With GGA-PBEsol, we obtain for L12 ScPt₃ a stiffness matrix element C44 of 134.2 GPa, a Hill-averaged Poisson ratio of 0.295, a speed of sound (longitudinal, polycrystalline) of 4.698 km s⁻¹, a polycrystalline transverse sound velocity of 2.534 km s⁻¹ and a Debye characteristic temperature from elastic data of 338.3 K.
With r²SCAN, we obtain for B2 W₀.₅Mo₀.₅ a stiffness matrix element C44 of 128.2 GPa, a Hill-averaged Poisson ratio of 0.294, a speed of sound (longitudinal, polycrystalline) of 5.802 km s⁻¹, a polycrystalline transverse sound velocity of 3.135 km s⁻¹ and a Debye characteristic temperature from elastic data of 416.0 K.
Calculations on titanium molybdenum nitride (TiMoN) (space group I4₁md, no. 109) with SevenNet-l3i5 (machine-learned potential) yield a stiffness matrix element C44 of 73.47 GPa, a Hill-averaged Poisson ratio of 0.324, a speed of sound (longitudinal, polycrystalline) of 6.939 km s⁻¹, a polycrystalline transverse sound velocity of 3.539 km s⁻¹ and a Debye characteristic temperature from elastic data of 512.3 K.
With PET-MAD-S 1.6 (machine-learned potential), we obtain for scandium yttrium nitride (Sc₂YN₃) (space group P3̄m1, no. 164) a stiffness matrix element C44 of 146.7 GPa.
With GGA-PBE, we obtain for TiN (space group Fm-3m) (on the lattice of HfN) a stiffness matrix element C44 of 128.9 GPa, a Hill-averaged Poisson ratio of 0.154, a speed of sound (longitudinal, polycrystalline) of 7.281 km s⁻¹, a polycrystalline transverse sound velocity of 4.657 km s⁻¹ and a Debye characteristic temperature from elastic data of 671.9 K. In the lab, unstrained TiN (B1, Fm-3m) shows a Debye temperature of 636 K (calorimetric, computed per mole of metal atoms, not per mole of all atoms, low-temperature specific heat). In the lab, unstrained TiN (cubic, Fm-3m) shows a Poisson's ratio of 0.19.
Calculations on C14 Laves phase CaLi₂ with PET-OMat-S (machine-learned potential) yield a stiffness matrix element C44 of 2.97 GPa, a Hill-averaged Poisson ratio of 0.365, a speed of sound (longitudinal, polycrystalline) of 4.098 km s⁻¹, a polycrystalline transverse sound velocity of 1.892 km s⁻¹ and a Debye characteristic temperature from elastic data of 209.8 K.
Calculations on full-Heusler TaFe₂Al (space group Fm3̄m, no. 225) with r²SCAN yield a stiffness matrix element C44 of 162.4 GPa, a Hill-averaged Poisson ratio of 0.226, a speed of sound (longitudinal, polycrystalline) of 6.577 km s⁻¹, a polycrystalline transverse sound velocity of 3.914 km s⁻¹ and a Debye characteristic temperature from elastic data of 554.2 K.
With MACE-MPA-0+D3(BJ) (machine-learned potential), we obtain for magnesium mercury beryllium sulfide (MgHg₂BeS₄) (space group P3m1, no. 156) a stiffness matrix element C44 of 12.10 GPa, a Hill-averaged Poisson ratio of 0.387, a speed of sound (longitudinal, polycrystalline) of 3.894 km s⁻¹, a polycrystalline transverse sound velocity of 1.671 km s⁻¹ and a Debye characteristic temperature from elastic data of 200.8 K.
With SevenNet-0 (machine-learned potential), we obtain for MgCd2ZnS4 (space group R3m) a stiffness matrix element C44 of 16.68 GPa, a Hill-averaged Poisson ratio of 0.345, a speed of sound (longitudinal, polycrystalline) of 4.609 km s⁻¹, a polycrystalline transverse sound velocity of 2.243 km s⁻¹ and a Debye characteristic temperature from elastic data of 260.7 K.
With DFT-LDA, we obtain for TlAlPAs (space group P3m1) a stiffness matrix element C44 of 25.26 GPa, a Hill-averaged Poisson ratio of 0.300, a speed of sound (longitudinal, polycrystalline) of 4.327 km s⁻¹, a polycrystalline transverse sound velocity of 2.312 km s⁻¹ and a Debye characteristic temperature from elastic data of 266.1 K.
With PET-OMat-S (machine-learned potential), we obtain for TaNbN2 (space group P-6m2) a stiffness matrix element C44 of 194.2 GPa, a Hill-averaged Poisson ratio of 0.230, a speed of sound (longitudinal, polycrystalline) of 7.408 km s⁻¹, a polycrystalline transverse sound velocity of 4.385 km s⁻¹ and a Debye characteristic temperature from elastic data of 649.7 K.
Calculations on ZrVN2 (space group P4/mmm) with MACE-MPA-0 (machine-learned potential) yield a stiffness matrix element C44 of 81.99 GPa, a Hill-averaged Poisson ratio of 0.309, a speed of sound (longitudinal, polycrystalline) of 7.448 km s⁻¹, a polycrystalline transverse sound velocity of 3.916 km s⁻¹ and a Debye characteristic temperature from elastic data of 590.6 K.
With SevenNet-l3i5 (machine-learned potential), we obtain for manganese hafnium titanium oxide (Mn₂HfTiO₆) (space group R3, no. 146) a stiffness matrix element C44 of 62.22 GPa, a Hill-averaged Poisson ratio of 0.328, a speed of sound (longitudinal, polycrystalline) of 6.385 km s⁻¹, a polycrystalline transverse sound velocity of 3.234 km s⁻¹ and a Debye characteristic temperature from elastic data of 475.4 K.
Calculations on intermetallic Ru₅Ir (space group R32, no. 155) with MACE-MPA-0 (machine-learned potential) yield a stiffness matrix element C44 of 195.5 GPa, a Hill-averaged Poisson ratio of 0.252, a speed of sound (longitudinal, polycrystalline) of 6.993 km s⁻¹, a polycrystalline transverse sound velocity of 4.028 km s⁻¹ and a Debye characteristic temperature from elastic data of 552.9 K.
With GGA-PBEsol, we obtain for Heusler TiRu₂Al a stiffness matrix element C44 of 102.0 GPa, a Hill-averaged Poisson ratio of 0.308, a speed of sound (longitudinal, polycrystalline) of 6.566 km s⁻¹, a polycrystalline transverse sound velocity of 3.457 km s⁻¹ and a Debye characteristic temperature from elastic data of 481.3 K.
With MACE-MPA-0 (machine-learned potential), we obtain for sodium lanthanum zirconium oxide (NaLaZr₂O₆) (space group P4/mmm, no. 123) a stiffness matrix element C44 of 46.96 GPa, a Hill-averaged Poisson ratio of 0.317, a speed of sound (longitudinal, polycrystalline) of 7.130 km s⁻¹, a polycrystalline transverse sound velocity of 3.690 km s⁻¹ and a Debye characteristic temperature from elastic data of 505.9 K.
Calculations on intermetallic MnFeNi₆ (space group P4/mmm, no. 123) with MACE-MPA-0 (machine-learned potential) yield a stiffness matrix element C44 of 129.5 GPa.
With MACE-MPA-0 (machine-learned potential), we obtain for ordered Ge₀.₁Si₀.₉ (space group R3m, no. 160) a stiffness matrix element C44 of 41.84 GPa, a Hill-averaged Poisson ratio of 0.261, a HV (empirical estimate) of 7.241 GPa, a speed of sound (longitudinal, polycrystalline) of 7.537 km s⁻¹, a polycrystalline transverse sound velocity of 4.285 km s⁻¹ and a Debye characteristic temperature from elastic data of 516.6 K.
With PET-OMat-S (machine-learned potential), we obtain for yttrium indium nitride (Y₂InN₃) (space group P3̄m1, no. 164) (at 10 GPa) a stiffness matrix element C44 of 99.60 GPa.
Calculations on ordered Ga₀.₅Al₀.₅Sb (space group R3m, no. 160) with PET-OMAD-S (machine-learned potential) yield a stiffness matrix element C44 of 24.43 GPa, a Hill-averaged Poisson ratio of 0.258, a HV (empirical estimate) of 4.186 GPa, a speed of sound (longitudinal, polycrystalline) of 4.164 km s⁻¹, a polycrystalline transverse sound velocity of 2.379 km s⁻¹ and a Debye characteristic temperature from elastic data of 256.6 K. In the lab, Ga0.5Al0.5Sb (alloy, F-43m) shows a Knoop hardness of 335 kgf/mm² (polycrystal).
With PET-OMat-S (machine-learned potential), we obtain for yttrium scandium gallium nitride (YSc₂GaN₄) (space group I4/mmm, no. 139) a stiffness matrix element C44 of 112.7 GPa.
With GGA-PBE, we obtain for Hg₂ZnS₂Se (space group P3m1, no. 156) (remark: doubtful) a stiffness matrix element C44 of 16.63 GPa, a Hill-averaged Poisson ratio of 0.352, a speed of sound (longitudinal, polycrystalline) of 3.345 km s⁻¹, a polycrystalline transverse sound velocity of 1.598 km s⁻¹ and a Debye characteristic temperature from elastic data of 181.1 K.
Calculations on ordered SnTe₀.₇₅Se₀.₂₅ (space group R3m, no. 160) with PET-OMat-S (machine-learned potential) yield a stiffness matrix element C44 of 27.29 GPa, a Hill-averaged Poisson ratio of 0.259, a speed of sound (longitudinal, polycrystalline) of 2.993 km s⁻¹, a polycrystalline transverse sound velocity of 1.708 km s⁻¹ and a Debye characteristic temperature from elastic data of 177.2 K.
Calculations on gold indium antimonide (Au₂In₃Sb) (space group R3m, no. 160) with PET-OMAD-S (machine-learned potential) yield a stiffness matrix element C44 of 7.94 GPa.
Calculations on indium gallium aluminum sulfide (In₂GaAlS₆) (space group P6̄m2, no. 187) with SevenNet-l3i5 (machine-learned potential) yield a stiffness matrix element C44 of 34.43 GPa, a Hill-averaged Poisson ratio of 0.350, a speed of sound (longitudinal, polycrystalline) of 5.212 km s⁻¹, a polycrystalline transverse sound velocity of 2.502 km s⁻¹ and a Debye characteristic temperature from elastic data of 301.1 K.
With PET-MAD-S 1.6 (machine-learned potential), we obtain for HgZnSTe (space group R3m, no. 160) a stiffness matrix element C44 of 15.47 GPa, a Hill-averaged Poisson ratio of 0.330, a speed of sound (longitudinal, polycrystalline) of 3.420 km s⁻¹, a polycrystalline transverse sound velocity of 1.722 km s⁻¹ and a Debye characteristic temperature from elastic data of 191.1 K.
With SevenNet-0 (machine-learned potential), we obtain for ZrMoCN (space group R3m, no. 160) a stiffness matrix element C44 of 58.80 GPa, a Hill-averaged Poisson ratio of 0.396, a speed of sound (longitudinal, polycrystalline) of 5.968 km s⁻¹, a polycrystalline transverse sound velocity of 2.477 km s⁻¹ and a Debye characteristic temperature from elastic data of 372.4 K.
With PET-MAD-S 1.6 (machine-learned potential), we obtain for zirconium tantalum niobium nitride (ZrTaNb₂N₄) (space group P3m1, no. 156) a stiffness matrix element C44 of 175.7 GPa, a Hill-averaged Poisson ratio of 0.188, a speed of sound (longitudinal, polycrystalline) of 7.288 km s⁻¹, a polycrystalline transverse sound velocity of 4.518 km s⁻¹ and a Debye characteristic temperature from elastic data of 662.1 K.
With MACE-MPA-0 (machine-learned potential), we obtain for sodium niobium osmium oxide (Na₂NbOsO₆) (space group R3̄, no. 148) a stiffness matrix element C44 of 45.22 GPa.
Calculations on SrMnCoAs2 (space group I-4m2) with MACE-MPA-0 (machine-learned potential) yield a stiffness matrix element C44 of 34.91 GPa.
With SevenNet-0 (machine-learned potential), we obtain for Al4PAs2Sb (space group P3m1) a stiffness matrix element C44 of 20.53 GPa, a Hill-averaged Poisson ratio of 0.323, a HV (empirical estimate) of 3.966 GPa, a speed of sound (longitudinal, polycrystalline) of 5.350 km s⁻¹, a polycrystalline transverse sound velocity of 2.734 km s⁻¹ and a Debye characteristic temperature from elastic data of 315.1 K.
Calculations on barium ruthenium tin oxide (Ba₂RuSnO₆) (space group P4/mmm, no. 123) with MACE-MPA-0 (machine-learned potential) yield a stiffness matrix element C44 of 75.92 GPa, a Hill-averaged Poisson ratio of 0.280, a speed of sound (longitudinal, polycrystalline) of 5.783 km s⁻¹, a polycrystalline transverse sound velocity of 3.198 km s⁻¹ and a Debye characteristic temperature from elastic data of 438.6 K.